DFT results

compound & symmetry & case & theory & remark & result \\
\hline
orthorhombic Cd$_{5}$S$_{3}$Se$_{2}$ & Immm & [001]–[100] shear strain: +2.25% & TM & doubtful: the gap is so narrow that the bands may be crossed or inverted & calculated smallest direct gap 0.347 eV \\
hexagonal Al$_{3}$BN$_{4}$ & P$\bar{6}$m2 & - & HSEsol & - & calculated smallest direct gap 3.473 eV \\
trigonal ZrSn$_{2}$O$_{6}$ & P$\bar{3}$1m & - & HSE & - & calculated smallest direct gap 4.968 eV \\
trigonal Ga$_{7}$AlSe$_{5}$S$_{3}$ & P3m1 & pressure: 1 GPa & DD-r²SCANH & - & calculated smallest direct gap 2.508 eV \\
rhombohedral MgCdZn$_{2}$S$_{4}$ & R3m & (0001) plane strained biaxially by +0.75% & r²SCAN & - & calculated smallest direct gap 2.167 eV \\
tetragonal Pb$_{3}$SiO$_{5}$ & I4/mcm & - & DFT-LDA & - & calculated smallest direct gap 1.857 eV \\
Mg3Cd3Se2Te4 & P3m1 & - & WC & - & calculated smallest direct gap 0.883 eV \\
orthorhombic Zr$_{3}$WN$_{6}$ & Cmc2$_{1}$ & - & r²SCAN0 & - & calculated smallest direct gap 3.909 eV \\
tetragonal AgYF$_{4}$ & P4/mmm & - & GGA-PBEsol & - & calculated smallest direct gap 2.553 eV \\
monoclinic InSb$_{3}$S$_{3}$Te$_{3}$ & Pm & using the BiSb$_{3}$S$_{3}$Te$_{3}$ cell parameters & GW (G0W0 from r²SCAN) & - & calculated smallest direct gap 0.896 eV \\
tetragonal Rb$_{2}$SiH$_{5}$F & I4mm & - & GGA-PBEsol & - & calculated smallest direct gap 3.096 eV \\
AlB$_{3}$N$_{2}$P$_{2}$ & - & sheet & HSE & - & calculated smallest direct gap 3.287 eV; mean in-plane Young's modulus of the sheet 193.1 N/m \\